Calculated properties

- cubic LiCaTlPb (No. 216): r2SCAN energy of formation -0.45 eV/atom
- tetragonal Ba3Sc2H2O5 (No. 139): r2SCAN energy of formation -2.79 eV/atom
- C16H12F5NO2 (P21): r2SCAN+rVV10 energy of formation -0.41 eV/atom
- monoclinic Ca2Ru2BP2 (No. 12): r2SCAN energy of formation -0.90 eV/atom
- tetragonal Sc5CN4 (No. 87): r2SCAN energy of formation -1.76 eV/atom
- monoclinic Cs2Cu3TiF12 (No. 14): r2SCAN+U energy of formation -2.71 eV/atom
- monoclinic Na3V(CO3)(PO4) (No. 11): r2SCAN+U energy of formation -2.26 eV/atom
- LaY2Mg3Ir2Pt (Amm2): r2SCAN energy of formation -0.79 eV/atom
- hexagonal Mg15Sb (No. 187): r2SCAN energy of formation -0.03 eV/atom
- monoclinic ordered Na2Cd0.5Zn0.5Si2O6 (No. 5): r2SCAN energy of formation -2.50 eV/atom
- orthorhombic Co3Pt (No. 47): r2SCAN energy of formation -0.06 eV/atom
- orthorhombic AcP3N6 (No. 72): r2SCAN energy of formation -0.72 eV/atom
- Re2P (Pnma): r2SCAN energy of formation -0.31 eV/atom
- orthorhombic Cs3ScBi2 (No. 72): r2SCAN+rVV10 energy of formation -0.68 eV/atom
- monoclinic CaLaPdSn2 (No. 12): r2SCAN energy of formation -0.90 eV/atom
- ZnSb2O3Cl2 (Pnma): r2SCAN+rVV10 energy of formation -1.47 eV/atom
- orthorhombic TiPt3Cu2 (No. 65): r2SCAN energy of formation -0.62 eV/atom
- tetragonal ordered W0.5Mo0.5Pt2 (No. 123): r2SCAN energy of formation -0.32 eV/atom
- monoclinic K4HBrCl2 (No. 10): r2SCAN+rVV10 energy of formation -1.69 eV/atom
- WRuP (Pnma): r2SCAN energy of formation -0.36 eV/atom
- tetragonal YNiRuGe2 (No. 119): r2SCAN energy of formation -0.69 eV/atom
- orthorhombic La3Ni3Ir (No. 63): r2SCAN energy of formation -0.40 eV/atom
- monoclinic Zr2CoNi (No. 11): r2SCAN energy of formation -0.33 eV/atom
- WNiIr2 (I4/mmm): r2SCAN energy of formation -0.25 eV/atom